Computed values

Formula; Symmetry; Method; Remark; Result
triclinic Cs₇(CN)Cl₆; P1; r2SCAN; -; average volume per atom 34 Å³/atom
hexagonal Fe₂RuPdP₄ (iron ruthenium palladium phosphide); P6₃/mmc; r2SCAN+rVV10; -; "maximum local magnetic moment 1.41 μB; saturation magnetization 0.00 T; abs(P(E_F)) 0.00 %; energy advantage of parallel spin alignment over the best alternative arrangement -34 meV per magnetic atom"
orthorhombic Mg₂(BO₃)(OH); Pna2₁; HSE06; -; calculated direct gap E_g^dir 7.30 eV
triclinic NiCoScF₇ (nickel cobalt scandium fluoride); P-1; r2SCAN+U; -; "maximum local magnetic moment 2.65 μB; saturation magnetization 0.05 T; energy advantage of parallel spin alignment over the best alternative arrangement -15 meV per magnetic atom"
orthorhombic Cu-Au-Sn compound Cu₅AuSn₂(100) surface; Pmm2; r2SCAN; -; surface energy σ 1.0 J/m²
tetragonal Li-Fe-Rh-Al compound LiFeRh₄Al₆; P4/mmm; PBEsol; -; "rigidity modulus 104 GPa; elastic modulus (E) 261 GPa"
Ba3MgTe4; P2/m; r2SCAN; -; heat of formation -1.8 eV atom⁻¹
Ti2SiS5; P1; r2SCAN+rVV10; the magnetic order is undecided; net spin moment 0.0 μ_B/atom